| formula | symmetry | system | theory | remark | result |
|---|---|---|---|---|---|
| Sr2Mg3HgBi4 | C2/m | - | r²SCAN+rVV10 | - | net spin moment 0.00 Bohr magnetons per atom |
| tetragonal Nb3MnC | P4/nmm | - | r²SCAN | - | enthalpy of formation -0.23 eV/atom |
| NiAl3Ge | R3m | - | r²SCAN | - | mean atomic volume 16.5 Å3/atom |
| K3Sr5Nb4V4O24 | C2 | (11-1) surface | r²SCAN | may be polar | E_surf 1.00 J m-2 |
| triclinic RhBF6 | P-1 | - | r²SCAN | - | mean atomic volume 12.2 Å3/atom |
| hexagonal tricalcium silicate | P63mc | - | r²SCAN | - | bulk modulus B0 105 GPa |
| Cd5MnO4(OH)7F2 | P3m1 | (11-20) surface, no spin | r²SCAN+rVV10 | - | E_surf 0.47 J m-2 |
| alpha-arsenic tritelluride | C2/m | (201) slab | r²SCAN | - | E_surf 0.09 J m-2 |